AM05 gives orthorhombic Ru₂CaSrO₆ (Amm2) (-0.8% uniaxial strain along [001]) (remark: doubtful) a magnetic moment of 0.00 μ_B/atom.
SevenNet-0 (machine-learned potential) predicts that monoclinic Al₂GaScO₆ (Pm) has a mean atomic volume of 10.8 Å3/atom.